bixbyite In2O3 (Ia-3), C on O's site next to interstitial H, charge 0, spin 1/2, about C1 symmetry, nucleus: In with 5 O at 2.15 to 2.26 Å, 1 C at 2.16 Å and 1 H at 2.41 Å, 2.16 Å from the atom with the most spin by DFT-HSE06 (remark: this charge is never the stable one; the isotropic part lacks core polarization) => isotropic ¹¹⁵In hyperfine coupling a -88.4 MHz, axial ¹¹⁵In hyperfine coupling b (A∥ = a + 2b) 12.4 MHz
indium phosphide (InP), S–vacancy complex (S_P–V_P), charge +1, spin 1/2, about C1 symmetry, nucleus: In with 4 P at 2.55 to 2.56 Å, 4.23 Å from the atom with the most spin by PBEsol on HSE06 geometries (remark: this charge is never the stable one; the isotropic part lacks core polarization) => isotropic ¹¹⁵In hyperfine coupling a 134 MHz, axial ¹¹⁵In hyperfine coupling b (A∥ = a + 2b) 6.38 MHz
IGZO (InGaZnO4) (P2/m), W–Zn complex (W_In–Zn_Ga), Ga and Zn ordered in rows, charge 0, spin 1, on the In site with 6 O at a mean 2.19 Å, about Cs symmetry, nucleus: In with 6 O at 2.14 to 2.21 Å, 3.32 Å from the atom with the most spin, mean of 2 alike by PBEsol on HSE06 geometries (remark: sensitive to the k-mesh; the isotropic part lacks core polarization) => isotropic ¹¹⁵In hyperfine coupling a 461 MHz, axial ¹¹⁵In hyperfine coupling b (A∥ = a + 2b) 3.07 MHz
monoclinic hafnium oxide, In–Ti complex (In_Hf–Ti_Hf), charge 0, spin 1/2, about C1 symmetry, nucleus: In with 7 O at 2.10 to 2.40 Å, part of the defect, 2.34 Å from the atom with the most spin by DFT-HSE06 (remark: a lower, rearranged state exists; the isotropic part lacks core polarization) => isotropic ¹¹⁵In hyperfine coupling a -36.3 MHz, axial ¹¹⁵In hyperfine coupling b (A∥ = a + 2b) -0.95 MHz
rutile tin dioxide, In–Nb complex (In_Sn–Nb_Sn), charge +1, spin 1/2, about Cs symmetry, nucleus: In with 6 O at 2.09 to 2.28 Å, part of the defect, 2.28 Å from the atom with the most spin by PBEsol on HSE06 geometries (remark: the isotropic part lacks core polarization) => isotropic ¹¹⁵In hyperfine coupling a -55.3 MHz, axial ¹¹⁵In hyperfine coupling b (A∥ = a + 2b) -1.19 MHz